First-principles data

## inverse perovskite Ba$_{3}$PbO [Pm$\bar{3}$m, no. 221]
SevenNet-l3i5 (machine-learned potential) results
enthalpy of formation: -1.40 eV atom⁻¹

## NaLiS$_{2}$ [P3m1, no. 156]
PBEsol results
enthalpy of formation: -0.88 eV atom⁻¹

## InBN$_{2}$ [Cm, no. 8]
LDA results
enthalpy of formation: -0.32 eV atom⁻¹

## NaAgSe [P4/nmm, no. 129]
PET-MAD-S 1.6 (machine-learned potential) results
enthalpy of formation: -0.75 eV atom⁻¹

## Zr$_{3}$Co$_{2}$Ni$_{2}$Si$_{5}$ [Pmm2, no. 25]
AM05 results
remark: doubtful: it includes the strain energy of another functional's geometry
enthalpy of formation: -0.58 eV atom⁻¹

## niobium pentoxide [P2/m, no. 10]
r2SCAN results
enthalpy of formation: -2.92 eV atom⁻¹
expt.: formation enthalpy -1902 kJ/mol (α, 298 K)

## YLaN$_{2}$ [P4/mmm, no. 123]
LDA results
enthalpy of formation: -1.71 eV atom⁻¹

## NaAlTe$_{2}$ [P3m1, no. 156]
BLYP results
enthalpy of formation: -0.73 eV atom⁻¹